Computed values

ZrScNi4Si4 [Cmmm] | r2SCAN meta-GGA (remark: doubtful: it includes the strain energy of another functional's geometry) | energy of mixing from ScNi2Si2 and ZrNi2Si2 in the I4/mmm structure -0.406 meV/atom